First-principles data

compound & space group & functional & remark & mean electronic relative permittivity & long-wavelength refractive index (mean over directions) \\
\hline
AlPS$_{2}$Se$_{2}$ & P1 & DFT-PBEsol & - & 6.333 & 2.517 \\
SnCO$_{2}$Cl & C2/m & DFT (LDA) & - & 3.973 & 1.993 \\
ZrTiS$_{4}$Br$_{4}$ & C2 & r2SCAN+D3(BJ)-ATM & doubtful & 5.218 & 2.284 \\
K$_{2}$CaGe$_{2}$S$_{4}$ & C2/m & DFT-PBEsol & doubtful & 6.979 & 2.642 \\